Relaxed structures from a DFT study of these cases:
- a 2-atom Re cluster on bare rutile TiO2(110)
- a single Re adatom on bare rutile TiO2(110)
- a 3-atom Re cluster on bare rutile TiO2(110)
- a 4-atom Re cluster on bare rutile TiO2(110)
- a 5-atom Re cluster on bare rutile TiO2(110)
- a 6-atom Re cluster on bare rutile TiO2(110)

They can include metastable forms and reference structures, such as a clean host or a free molecule. Learned potentials proposed many of the starting structures, and made any amorphous part.

A slab (H12O78Re2Ti36), relaxed in PBEsol with the first 54 atoms held:
128
Lattice="10.9719 0 0 3.3121 10.4601 0 0 0 28.6" pbc="T T F"
H 0.693 0.504 2
H 3.074 2.247 2
H 5.455 3.991 2
H 7.836 5.734 2
H 10.216 7.477 2
H 12.597 9.221 2
H 6.2 1.511 2.433
O 2.484 1.582 2.391
O 4.865 3.325 2.391
H 8.581 3.255 2.433
H 10.962 4.998 2.433
O 7.245 5.068 2.391
H 2.371 6.741 2.433
O 9.626 6.812 2.391
H 4.751 8.485 2.433
O 12.007 8.555 2.391
H 7.132 10.228 2.433
O 3.415 10.298 2.391
O 6.676 0.872 3.001
O 9.057 2.615 3.001
O 11.438 4.358 3.001
O 2.846 6.102 3.001
O 5.227 7.845 3.001
O 7.608 9.588 3.001
Ti 0 0 4.27
Ti 5.486 0 4.27
O 9.032 0.152 4.27
O 4.321 1.591 4.27
Ti 2.381 1.743 4.27
Ti 7.867 1.743 4.27
O 11.413 1.895 4.27
O 6.701 3.335 4.27
Ti 4.761 3.487 4.27
Ti 10.247 3.487 4.27
O 2.821 3.639 4.27
O 9.082 5.078 4.27
Ti 1.656 5.23 4.27
Ti 7.142 5.23 4.27
O 5.202 5.382 4.27
O 11.463 6.822 4.27
Ti 4.037 6.973 4.27
Ti 9.523 6.973 4.27
O 7.583 7.125 4.27
O 2.871 8.565 4.27
Ti 6.417 8.717 4.27
Ti 11.903 8.717 4.27
O 9.964 8.869 4.27
O 5.252 10.308 4.27
O 6.676 0.872 5.538
O 9.057 2.615 5.538
O 11.438 4.358 5.538
O 2.846 6.102 5.538
O 5.227 7.845 5.538
O 7.608 9.588 5.538
O 2.398 1.731 6.306
O 4.785 3.477 6.291
O 7.188 5.234 6.297
O 9.525 6.945 6.298
O 11.923 8.704 6.292
O 3.335 10.452 6.307
Ti 3.643 2.615 7.438
Ti 13.091 9.534 7.439
O 8.634 0.696 7.537
Ti 1.229 0.839 7.466
O 4.748 1.031 7.544
O 11.024 2.438 7.527
O 2.435 4.19 7.536
Ti 6.059 4.392 7.468
Ti 10.668 7.767 7.47
O 3.289 7.996 7.545
O 5.67 9.749 7.536
Ti 9.082 2.579 7.601
O 7.133 2.754 7.565
Ti 11.477 4.332 7.6
O 9.519 4.494 7.59
O 4.798 5.941 7.551
O 11.899 6.243 7.565
O 7.178 7.691 7.574
Ti 5.243 7.815 7.602
O 9.564 9.432 7.551
Ti 7.644 9.574 7.601
Ti 6.703 0.859 7.712
Ti 2.863 6.081 7.713
Ti 8.369 6.072 7.668
O 4.741 3.456 8.834
O 7.115 5.191 8.804
O 9.585 6.998 8.804
O 11.954 8.738 8.834
O 0.023 0 8.862
O 2.389 1.732 8.862
O 9.108 2.508 9.519
O 11.537 4.286 9.518
O 5.169 7.886 9.514
O 7.598 9.666 9.513
O 6.695 0.855 9.579
O 2.868 6.087 9.579
O 9.104 5.062 10.548
O 7.598 7.12 10.549
Ti 2.412 1.744 10.645
Ti 4.742 3.449 10.621
Ti 11.96 8.734 10.621
Ti 3.316 10.441 10.645
Ti 10.344 3.371 10.733
Ti 6.36 8.812 10.732
Ti 7.09 5.169 10.831
Ti 9.612 7.015 10.831
O 6.59 3.269 10.931
O 5.129 5.262 10.938
O 11.574 6.918 10.931
O 10.114 8.912 10.939
O 9.121 0.16 11.037
O 4.269 1.56 11.031
Ti 7.861 1.763 11.036
O 2.801 3.567 11.037
Ti 12.627 5.253 11.035
Ti 4.075 6.929 11.034
O 2.931 8.615 11.031
O 5.242 10.337 11.043
Ti 8.845 10.422 11.034
O 11.461 1.844 11.051
O 8.966 2.929 12.045
O 11.18 4.55 12.045
O 5.522 7.634 12.042
O 7.733 9.254 12.042
O 6.694 0.862 12.109
O 2.865 6.092 12.109
Re 9.044 5.144 12.48
Re 7.658 7.038 12.481

A slab (H12O78Re2Ti36), relaxed in rev-vdW-DF2 with the first 54 atoms held:
128
Lattice="10.9719 0 0 3.3121 10.4601 0 0 0 28.6" pbc="T T F"
H 0.693 0.504 2
H 3.074 2.247 2
H 5.455 3.991 2
H 7.836 5.734 2
H 10.216 7.477 2
H 12.597 9.221 2
H 6.2 1.511 2.433
O 2.484 1.582 2.391
O 4.865 3.325 2.391
H 8.581 3.255 2.433
H 10.962 4.998 2.433
O 7.245 5.068 2.391
H 2.371 6.741 2.433
O 9.626 6.812 2.391
H 4.751 8.485 2.433
O 12.007 8.555 2.391
H 7.132 10.228 2.433
O 3.415 10.298 2.391
O 6.676 0.872 3.001
O 9.057 2.615 3.001
O 11.438 4.358 3.001
O 2.846 6.102 3.001
O 5.227 7.845 3.001
O 7.608 9.588 3.001
Ti 0 0 4.27
Ti 5.486 0 4.27
O 9.032 0.152 4.27
O 4.321 1.591 4.27
Ti 2.381 1.743 4.27
Ti 7.867 1.743 4.27
O 11.413 1.895 4.27
O 6.701 3.335 4.27
Ti 4.761 3.487 4.27
Ti 10.247 3.487 4.27
O 2.821 3.639 4.27
O 9.082 5.078 4.27
Ti 1.656 5.23 4.27
Ti 7.142 5.23 4.27
O 5.202 5.382 4.27
O 11.463 6.822 4.27
Ti 4.037 6.973 4.27
Ti 9.523 6.973 4.27
O 7.583 7.125 4.27
O 2.871 8.565 4.27
Ti 6.417 8.717 4.27
Ti 11.903 8.717 4.27
O 9.964 8.869 4.27
O 5.252 10.308 4.27
O 6.676 0.872 5.538
O 9.057 2.615 5.538
O 11.438 4.358 5.538
O 2.846 6.102 5.538
O 5.227 7.845 5.538
O 7.608 9.588 5.538
O 2.399 1.731 6.318
O 4.787 3.48 6.305
O 7.183 5.235 6.315
O 9.524 6.949 6.316
O 11.919 8.703 6.306
O 3.335 10.451 6.319
Ti 1.209 0.865 7.485
O 11.025 2.436 7.545
Ti 3.632 2.632 7.456
Ti 6.051 4.405 7.498
Ti 10.657 7.777 7.499
Ti 13.077 9.548 7.457
O 8.635 0.695 7.556
O 4.748 1.032 7.568
Ti 9.066 2.594 7.621
O 7.131 2.755 7.589
O 2.435 4.189 7.556
Ti 11.466 4.351 7.621
O 9.517 4.496 7.607
O 4.799 5.94 7.576
O 11.897 6.245 7.59
O 7.178 7.69 7.595
Ti 5.231 7.833 7.622
O 3.287 7.996 7.569
O 9.564 9.431 7.576
Ti 7.629 9.589 7.621
O 5.67 9.749 7.558
Ti 8.352 6.093 7.696
Ti 6.694 0.858 7.755
Ti 2.865 6.088 7.755
O 7.118 5.196 8.849
O 9.577 6.998 8.849
O 0.022 0 8.895
O 2.388 1.733 8.895
O 4.74 3.457 8.869
O 11.953 8.739 8.869
O 11.532 4.29 9.55
O 7.598 9.663 9.55
O 6.696 0.857 9.621
O 9.105 2.513 9.55
O 2.866 6.086 9.622
O 5.17 7.885 9.55
O 9.108 5.057 10.623
O 7.593 7.125 10.626
Ti 2.411 1.743 10.686
Ti 4.744 3.451 10.662
Ti 11.956 8.732 10.662
Ti 3.317 10.441 10.686
Ti 10.342 3.372 10.767
Ti 6.36 8.81 10.768
Ti 7.091 5.17 10.895
Ti 9.609 7.013 10.895
O 6.595 3.269 10.978
O 5.13 5.268 10.987
O 11.571 6.913 10.978
O 10.107 8.912 10.988
O 9.117 0.16 11.085
O 4.271 1.561 11.078
Ti 7.865 1.756 11.099
O 11.46 1.845 11.095
O 2.801 3.569 11.084
Ti 12.63 5.245 11.099
Ti 4.072 6.937 11.099
O 2.928 8.612 11.078
O 5.241 10.337 11.088
Ti 8.836 10.425 11.099
O 8.98 2.906 12.108
O 11.197 4.529 12.108
O 5.503 7.654 12.108
O 7.719 9.278 12.108
O 6.693 0.863 12.184
O 2.863 6.093 12.184
Re 9.044 5.143 12.573
Re 7.658 7.037 12.576

A slab (H12O78Re2Ti36, net moment 1.5 μB), relaxed in PBEsol with the first 54 atoms held:
128
Lattice="10.9719 0 0 3.3121 10.4601 0 0 0 28.6" pbc="T T F"
H 0.693 0.504 2
H 3.074 2.247 2
H 5.455 3.991 2
H 7.836 5.734 2
H 10.216 7.477 2
H 12.597 9.221 2
H 6.2 1.511 2.433
O 2.484 1.582 2.391
O 4.865 3.325 2.391
H 8.581 3.255 2.433
H 10.962 4.998 2.433
O 7.245 5.068 2.391
H 2.371 6.741 2.433
O 9.626 6.812 2.391
H 4.751 8.485 2.433
O 12.007 8.555 2.391
H 7.132 10.228 2.433
O 3.415 10.298 2.391
O 6.676 0.872 3.001
O 9.057 2.615 3.001
O 11.438 4.358 3.001
O 2.846 6.102 3.001
O 5.227 7.845 3.001
O 7.608 9.588 3.001
Ti 0 0 4.27
Ti 5.486 0 4.27
O 9.032 0.152 4.27
O 4.321 1.591 4.27
Ti 2.381 1.743 4.27
Ti 7.867 1.743 4.27
O 11.413 1.895 4.27
O 6.701 3.335 4.27
Ti 4.761 3.487 4.27
Ti 10.247 3.487 4.27
O 2.821 3.639 4.27
O 9.082 5.078 4.27
Ti 1.656 5.23 4.27
Ti 7.142 5.23 4.27
O 5.202 5.382 4.27
O 11.463 6.822 4.27
Ti 4.037 6.973 4.27
Ti 9.523 6.973 4.27
O 7.583 7.125 4.27
O 2.871 8.565 4.27
Ti 6.417 8.717 4.27
Ti 11.903 8.717 4.27
O 9.964 8.869 4.27
O 5.252 10.308 4.27
O 6.676 0.872 5.538
O 9.057 2.615 5.538
O 11.438 4.358 5.538
O 2.846 6.102 5.538
O 5.227 7.845 5.538
O 7.608 9.588 5.538
O 2.408 1.725 6.307
O 4.805 3.467 6.311
O 7.173 5.206 6.313
O 9.544 6.937 6.312
O 11.928 8.697 6.308
O 3.337 10.442 6.313
Ti 3.632 2.592 7.443
Ti 10.736 7.791 7.443
Ti 1.242 0.832 7.461
O 2.44 4.181 7.53
Ti 6.014 4.35 7.512
O 4.809 5.92 7.527
Ti 8.339 6.052 7.512
O 7.199 7.67 7.528
O 9.572 9.404 7.529
Ti 13.129 9.546 7.461
O 8.652 0.688 7.55
O 4.744 1.023 7.581
O 11.026 2.428 7.55
O 7.121 2.756 7.593
O 9.518 4.511 7.593
Ti 2.878 6.06 7.606
O 11.887 6.254 7.581
O 3.292 7.999 7.566
Ti 7.654 9.55 7.605
O 5.675 9.744 7.566
Ti 6.713 0.845 7.671
Ti 9.092 2.58 7.662
Ti 11.465 4.318 7.67
Ti 5.258 7.812 7.671
O 2.393 1.74 8.848
O 11.916 8.714 8.848
O 4.744 3.506 8.851
O 7.152 5.231 8.855
O 9.524 7.007 8.852
O 3.332 10.448 8.854
O 6.727 0.782 9.545
O 9.087 2.586 9.543
O 11.519 4.29 9.545
O 2.912 6.064 9.53
O 5.273 7.794 9.527
O 7.635 9.522 9.53
Ti 2.417 1.727 10.627
Ti 4.743 3.465 10.634
Ti 9.562 6.993 10.634
Ti 11.921 8.686 10.627
Ti 3.36 10.409 10.632
Ti 7.425 4.857 10.69
O 4.316 1.593 10.949
O 6.64 3.184 10.879
O 9.257 5.1 10.879
O 11.475 6.835 10.95
Ti 3.968 6.936 10.908
Ti 6.488 8.781 10.908
Ti 5.538 0 11.003
O 9.124 0.07 11.018
Ti 7.935 1.646 11.002
O 11.475 1.792 11.018
Ti 10.334 3.403 11.002
O 2.856 3.552 11.005
Ti 1.654 5.19 11.002
O 2.886 8.562 10.959
O 10.049 8.819 11.005
O 5.262 10.302 10.958
O 5.281 5.279 11.107
O 7.67 7.029 11.107
O 6.719 0.826 12.093
O 9.029 2.666 12.065
O 11.481 4.313 12.093
O 2.877 6.077 12.057
O 5.271 7.798 12.102
O 7.634 9.561 12.057
Re 6.444 6.196 12.57
Re 7.235 5.115 14.197

A slab (H12O78Re2Ti36, net moment 1.4 μB), relaxed in rev-vdW-DF2 with the first 54 atoms held:
128
Lattice="10.9719 0 0 3.3121 10.4601 0 0 0 28.6" pbc="T T F"
H 0.693 0.504 2
H 3.074 2.247 2
H 5.455 3.991 2
H 7.836 5.734 2
H 10.216 7.477 2
H 12.597 9.221 2
H 6.2 1.511 2.433
O 2.484 1.582 2.391
O 4.865 3.325 2.391
H 8.581 3.255 2.433
H 10.962 4.998 2.433
O 7.245 5.068 2.391
H 2.371 6.741 2.433
O 9.626 6.812 2.391
H 4.751 8.485 2.433
O 12.007 8.555 2.391
H 7.132 10.228 2.433
O 3.415 10.298 2.391
O 6.676 0.872 3.001
O 9.057 2.615 3.001
O 11.438 4.358 3.001
O 2.846 6.102 3.001
O 5.227 7.845 3.001
O 7.608 9.588 3.001
Ti 0 0 4.27
Ti 5.486 0 4.27
O 9.032 0.152 4.27
O 4.321 1.591 4.27
Ti 2.381 1.743 4.27
Ti 7.867 1.743 4.27
O 11.413 1.895 4.27
O 6.701 3.335 4.27
Ti 4.761 3.487 4.27
Ti 10.247 3.487 4.27
O 2.821 3.639 4.27
O 9.082 5.078 4.27
Ti 1.656 5.23 4.27
Ti 7.142 5.23 4.27
O 5.202 5.382 4.27
O 11.463 6.822 4.27
Ti 4.037 6.973 4.27
Ti 9.523 6.973 4.27
O 7.583 7.125 4.27
O 2.871 8.565 4.27
Ti 6.417 8.717 4.27
Ti 11.903 8.717 4.27
O 9.964 8.869 4.27
O 5.252 10.308 4.27
O 6.676 0.872 5.538
O 9.057 2.615 5.538
O 11.438 4.358 5.538
O 2.846 6.102 5.538
O 5.227 7.845 5.538
O 7.608 9.588 5.538
O 2.412 1.717 6.317
O 4.808 3.459 6.322
O 7.179 5.197 6.323
O 9.551 6.932 6.322
O 11.935 8.691 6.318
O 3.342 10.435 6.323
Ti 1.224 0.856 7.482
Ti 3.616 2.615 7.463
O 2.443 4.174 7.547
Ti 5.998 4.371 7.531
O 4.812 5.916 7.54
Ti 8.324 6.073 7.532
O 7.202 7.666 7.54
Ti 10.718 7.812 7.463
O 9.578 9.399 7.547
Ti 13.11 9.57 7.482
O 8.655 0.684 7.57
O 4.746 1.019 7.616
O 11.03 2.423 7.57
O 7.122 2.755 7.627
O 9.519 4.509 7.627
Ti 2.867 6.078 7.638
O 11.89 6.251 7.616
O 3.294 7.995 7.598
Ti 7.64 9.566 7.637
O 5.678 9.741 7.597
Ti 6.702 0.855 7.714
Ti 9.081 2.596 7.703
Ti 11.459 4.331 7.714
Ti 5.247 7.827 7.698
O 2.393 1.738 8.885
O 4.744 3.506 8.885
O 7.144 5.242 8.884
O 9.524 7.005 8.886
O 11.918 8.713 8.885
O 3.333 10.446 8.889
O 6.736 0.771 9.592
O 9.095 2.574 9.591
O 11.527 4.278 9.593
O 2.923 6.048 9.573
O 5.282 7.782 9.565
O 7.646 9.507 9.573
Ti 2.424 1.714 10.671
Ti 4.75 3.457 10.675
Ti 7.416 4.869 10.729
Ti 9.567 6.984 10.676
Ti 11.931 8.676 10.671
Ti 3.366 10.399 10.674
O 6.651 3.181 10.923
O 9.256 5.088 10.923
O 4.328 1.581 10.989
O 11.482 6.82 10.99
Ti 3.987 6.92 10.959
O 2.897 8.549 10.999
Ti 6.496 8.757 10.959
O 5.272 10.288 10.999
O 9.129 0.062 11.075
Ti 7.941 1.637 11.069
O 11.481 1.785 11.076
Ti 10.339 3.393 11.069
O 2.864 3.545 11.065
Ti 1.666 5.181 11.067
O 10.052 8.808 11.065
Ti 8.855 10.446 11.068
O 5.295 5.276 11.158
O 7.668 7.014 11.158
O 9.037 2.655 12.144
O 2.888 6.072 12.126
O 7.635 9.549 12.126
O 6.721 0.822 12.169
O 11.484 4.31 12.169
O 5.284 7.78 12.168
Re 6.465 6.167 12.682
Re 7.27 5.067 14.303

A slab (H12O78Re3Ti36, net moment 1 μB), relaxed in r2SCAN+rVV10 with the first 54 atoms held:
129
Lattice="10.9719 0 0 3.3121 10.4601 0 0 0 28.6" pbc="T T F"
H 0.693 0.504 2
H 3.074 2.247 2
H 5.455 3.991 2
H 7.836 5.734 2
H 10.216 7.477 2
H 12.597 9.221 2
H 6.2 1.511 2.433
O 2.484 1.582 2.391
O 4.865 3.325 2.391
H 8.581 3.255 2.433
H 10.962 4.998 2.433
O 7.245 5.068 2.391
H 2.371 6.741 2.433
O 9.626 6.812 2.391
H 4.751 8.485 2.433
O 12.007 8.555 2.391
H 7.132 10.228 2.433
O 3.415 10.298 2.391
O 6.676 0.872 3.001
O 9.057 2.615 3.001
O 11.438 4.358 3.001
O 2.846 6.102 3.001
O 5.227 7.845 3.001
O 7.608 9.588 3.001
Ti 0 0 4.27
Ti 5.486 0 4.27
O 9.032 0.152 4.27
O 4.321 1.591 4.27
Ti 2.381 1.743 4.27
Ti 7.867 1.743 4.27
O 11.413 1.895 4.27
O 6.701 3.335 4.27
Ti 4.761 3.487 4.27
Ti 10.247 3.487 4.27
O 2.821 3.639 4.27
O 9.082 5.078 4.27
Ti 1.656 5.23 4.27
Ti 7.142 5.23 4.27
O 5.202 5.382 4.27
O 11.463 6.822 4.27
Ti 4.037 6.973 4.27
Ti 9.523 6.973 4.27
O 7.583 7.125 4.27
O 2.871 8.565 4.27
Ti 6.417 8.717 4.27
Ti 11.903 8.717 4.27
O 9.964 8.869 4.27
O 5.252 10.308 4.27
O 6.676 0.872 5.538
O 9.057 2.615 5.538
O 11.438 4.358 5.538
O 2.846 6.102 5.538
O 5.227 7.845 5.538
O 7.608 9.588 5.538
O 2.404 1.726 6.296
O 4.802 3.48 6.29
O 7.191 5.226 6.315
O 9.516 6.943 6.301
O 11.924 8.689 6.284
O 3.338 10.445 6.297
Ti 3.65 2.613 7.422
Ti 13.113 9.507 7.428
O 8.629 0.688 7.506
Ti 1.239 0.829 7.457
O 11.028 2.433 7.518
O 2.437 4.184 7.503
Ti 11.486 4.345 7.547
Ti 6.058 4.399 7.501
O 4.795 5.933 7.544
Ti 10.65 7.786 7.459
Ti 6.712 0.864 7.626
O 4.755 1.036 7.551
Ti 9.1 2.56 7.592
O 7.134 2.756 7.573
O 9.518 4.484 7.59
O 11.893 6.239 7.552
O 7.187 7.691 7.589
Ti 5.274 7.796 7.642
O 3.29 7.994 7.565
O 9.569 9.43 7.555
O 5.668 9.74 7.561
Ti 8.367 6.049 7.681
Ti 2.861 6.076 7.698
Ti 7.633 9.577 7.699
O 2.404 1.728 8.84
O 4.738 3.478 8.827
O 7.099 5.233 8.843
O 9.59 6.98 8.812
O 11.93 8.751 8.814
O 3.33 10.456 8.838
O 9.109 2.464 9.501
O 11.578 4.288 9.478
O 5.218 7.826 9.534
O 7.607 9.645 9.547
O 6.709 0.86 9.559
O 2.848 6.053 9.556
O 9.139 4.967 10.511
Ti 2.438 1.698 10.623
Ti 10.397 3.395 10.621
Ti 4.747 3.49 10.612
Ti 11.91 8.774 10.595
Ti 3.344 10.417 10.622
O 7.67 7.171 10.706
Ti 9.722 6.818 10.807
Ti 5.596 0.041 10.931
O 6.631 3.303 10.909
Ti 7.131 5.165 10.946
O 11.604 6.912 10.92
O 2.874 8.606 10.947
Ti 6.357 8.685 10.917
O 10.057 8.87 10.911
O 9.122 0.156 11.025
O 4.309 1.581 10.991
Ti 7.914 1.766 11.015
O 11.474 1.836 10.97
O 2.828 3.551 11.027
Ti 1.692 5.209 11.047
O 5.134 5.281 10.98
Ti 4.024 6.94 11.004
O 5.254 10.332 11.002
O 11.237 4.46 12.007
O 6.725 0.878 12.082
O 9.028 2.873 12.056
O 2.845 6.074 12.122
O 5.21 7.818 12.072
O 7.736 9.476 12.187
Re 8.988 4.879 12.614
Re 8.165 7.596 12.576
Re 7.203 5.835 13.62

A slab (H12O78Re3Ti36, net moment 1 μB), relaxed in r2SCAN+rVV10 with the first 54 atoms held:
129
Lattice="10.9719 0 0 3.3121 10.4601 0 0 0 28.6" pbc="T T F"
H 0.693 0.504 2
H 3.074 2.247 2
H 5.455 3.991 2
H 7.836 5.734 2
H 10.216 7.477 2
H 12.597 9.221 2
H 6.2 1.511 2.433
O 2.484 1.582 2.391
O 4.865 3.325 2.391
H 8.581 3.255 2.433
H 10.962 4.998 2.433
O 7.245 5.068 2.391
H 2.371 6.741 2.433
O 9.626 6.812 2.391
H 4.751 8.485 2.433
O 12.007 8.555 2.391
H 7.132 10.228 2.433
O 3.415 10.298 2.391
O 6.676 0.872 3.001
O 9.057 2.615 3.001
O 11.438 4.358 3.001
O 2.846 6.102 3.001
O 5.227 7.845 3.001
O 7.608 9.588 3.001
Ti 0 0 4.27
Ti 5.486 0 4.27
O 9.032 0.152 4.27
O 4.321 1.591 4.27
Ti 2.381 1.743 4.27
Ti 7.867 1.743 4.27
O 11.413 1.895 4.27
O 6.701 3.335 4.27
Ti 4.761 3.487 4.27
Ti 10.247 3.487 4.27
O 2.821 3.639 4.27
O 9.082 5.078 4.27
Ti 1.656 5.23 4.27
Ti 7.142 5.23 4.27
O 5.202 5.382 4.27
O 11.463 6.822 4.27
Ti 4.037 6.973 4.27
Ti 9.523 6.973 4.27
O 7.583 7.125 4.27
O 2.871 8.565 4.27
Ti 6.417 8.717 4.27
Ti 11.903 8.717 4.27
O 9.964 8.869 4.27
O 5.252 10.308 4.27
O 6.676 0.872 5.538
O 9.057 2.615 5.538
O 11.438 4.358 5.538
O 2.846 6.102 5.538
O 5.227 7.845 5.538
O 7.608 9.588 5.538
O 2.404 1.726 6.296
O 4.8 3.479 6.29
O 7.187 5.227 6.315
O 9.517 6.944 6.3
O 11.922 8.69 6.284
O 3.339 10.445 6.296
Ti 3.643 2.621 7.424
Ti 13.103 9.518 7.429
O 8.629 0.687 7.505
Ti 1.231 0.837 7.458
O 4.755 1.036 7.549
O 11.029 2.433 7.519
O 2.438 4.186 7.503
Ti 11.48 4.348 7.548
Ti 6.053 4.402 7.506
O 4.795 5.936 7.543
Ti 10.647 7.787 7.465
Ti 6.701 0.864 7.638
Ti 9.089 2.563 7.587
O 7.136 2.757 7.57
O 9.52 4.485 7.593
O 11.89 6.238 7.551
O 7.186 7.692 7.584
Ti 5.264 7.805 7.633
O 3.29 7.994 7.56
O 9.567 9.431 7.552
O 5.669 9.743 7.555
Ti 2.86 6.082 7.699
Ti 8.359 6.056 7.68
Ti 7.627 9.579 7.692
O 2.403 1.732 8.841
O 4.74 3.477 8.828
O 7.1 5.234 8.844
O 9.582 6.984 8.814
O 11.933 8.743 8.813
O 3.328 10.456 8.838
O 9.107 2.459 9.498
O 11.585 4.288 9.483
O 5.215 7.837 9.53
O 7.603 9.649 9.548
O 6.705 0.863 9.561
O 2.848 6.058 9.558
O 9.143 4.971 10.499
Ti 2.427 1.705 10.624
Ti 10.376 3.403 10.608
Ti 4.751 3.487 10.616
Ti 11.912 8.764 10.597
Ti 3.337 10.425 10.623
O 7.65 7.162 10.714
Ti 9.708 6.834 10.816
Ti 5.576 0.03 10.938
O 6.63 3.304 10.915
O 11.593 6.909 10.93
O 2.873 8.606 10.949
Ti 6.336 8.685 10.9
O 10.058 8.872 10.896
O 9.116 0.155 11.022
O 4.306 1.579 10.992
Ti 7.9 1.758 11.018
O 11.471 1.837 10.965
O 2.827 3.553 11.03
Ti 7.136 5.172 10.953
O 5.133 5.281 10.982
Ti 4.012 6.931 11.01
O 5.25 10.334 11.003
Ti 1.68 5.199 11.051
O 11.232 4.457 12.012
O 6.717 0.873 12.084
O 9.024 2.873 12.053
O 2.839 6.072 12.126
O 5.207 7.822 12.067
O 7.739 9.456 12.189
Re 8.994 4.877 12.617
Re 8.146 7.575 12.588
Re 7.22 5.804 13.656

A slab (H12O78Re3Ti36, net moment 1 μB), relaxed in r2SCAN+rVV10 with the first 54 atoms held:
129
Lattice="10.9719 0 0 3.3121 10.4601 0 0 0 28.6" pbc="T T F"
H 0.693 0.504 2
H 3.074 2.247 2
H 5.455 3.991 2
H 7.836 5.734 2
H 10.216 7.477 2
H 12.597 9.221 2
H 6.2 1.511 2.433
O 2.484 1.582 2.391
O 4.865 3.325 2.391
H 8.581 3.255 2.433
H 10.962 4.998 2.433
O 7.245 5.068 2.391
H 2.371 6.741 2.433
O 9.626 6.812 2.391
H 4.751 8.485 2.433
O 12.007 8.555 2.391
H 7.132 10.228 2.433
O 3.415 10.298 2.391
O 6.676 0.872 3.001
O 9.057 2.615 3.001
O 11.438 4.358 3.001
O 2.846 6.102 3.001
O 5.227 7.845 3.001
O 7.608 9.588 3.001
Ti 0 0 4.27
Ti 5.486 0 4.27
O 9.032 0.152 4.27
O 4.321 1.591 4.27
Ti 2.381 1.743 4.27
Ti 7.867 1.743 4.27
O 11.413 1.895 4.27
O 6.701 3.335 4.27
Ti 4.761 3.487 4.27
Ti 10.247 3.487 4.27
O 2.821 3.639 4.27
O 9.082 5.078 4.27
Ti 1.656 5.23 4.27
Ti 7.142 5.23 4.27
O 5.202 5.382 4.27
O 11.463 6.822 4.27
Ti 4.037 6.973 4.27
Ti 9.523 6.973 4.27
O 7.583 7.125 4.27
O 2.871 8.565 4.27
Ti 6.417 8.717 4.27
Ti 11.903 8.717 4.27
O 9.964 8.869 4.27
O 5.252 10.308 4.27
O 6.676 0.872 5.538
O 9.057 2.615 5.538
O 11.438 4.358 5.538
O 2.846 6.102 5.538
O 5.227 7.845 5.538
O 7.608 9.588 5.538
O 0.043 0.007 6.303
O 2.377 1.715 6.302
O 4.776 3.473 6.288
O 7.165 5.222 6.3
O 9.54 6.961 6.3
O 11.926 8.709 6.288
Ti 5.936 4.321 7.444
Ti 10.771 7.863 7.442
O 8.627 0.714 7.548
Ti 3.516 2.551 7.466
O 7.112 2.764 7.535
O 9.501 4.52 7.542
O 4.801 5.921 7.524
Ti 8.354 6.091 7.465
O 11.894 6.264 7.538
O 7.195 7.668 7.53
O 9.581 9.423 7.527
Ti 13.189 9.634 7.473
O 4.755 1.013 7.563
O 11.004 2.465 7.582
Ti 9.058 2.599 7.571
O 2.42 4.202 7.552
Ti 11.466 4.363 7.581
Ti 5.235 7.821 7.57
O 3.303 7.983 7.56
Ti 7.642 9.585 7.58
O 5.69 9.721 7.592
Ti 1.209 0.859 7.701
Ti 6.693 0.863 7.733
Ti 2.864 6.094 7.733
O 2.445 1.774 8.811
O 4.807 3.504 8.837
O 7.154 5.223 8.85
O 11.885 8.688 8.837
O 14.244 10.414 8.818
O 9.536 6.967 8.851
O 8.96 2.65 9.498
O 11.449 4.465 9.509
O 5.256 7.71 9.498
O 7.737 9.534 9.509
O 6.7 0.863 9.592
O 2.869 6.093 9.592
O 11.409 1.915 10.504
O 5.29 10.27 10.502
Ti 4.796 3.49 10.628
Ti 10.198 3.541 10.617
Ti 7.145 5.212 10.64
Ti 9.543 6.968 10.641
Ti 6.474 8.626 10.617
Ti 11.893 8.688 10.629
Ti 2.419 1.75 10.84
O 4.403 1.67 10.933
O 2.943 3.664 10.94
Ti 14.267 10.426 10.864
O 8.97 0.043 10.956
Ti 7.888 1.692 11.049
O 6.747 3.378 11.031
O 9.071 5.098 10.987
O 5.279 5.383 11.035
O 11.412 6.797 11.033
Ti 4.015 6.981 11.049
O 7.62 7.08 10.992
O 2.771 8.51 10.95
O 9.947 8.8 11.037
Ti 5.463 0.003 11.068
Ti 1.674 5.178 11.069
O 9.369 2.435 12.028
O 5.17 8.169 12.028
O 6.686 0.86 12.13
O 11.522 4.034 12.053
O 2.858 6.088 12.131
O 7.345 9.739 12.052
Re 11.383 1.904 12.59
Re 5.273 10.25 12.589
Re 0.698 0.488 14.358
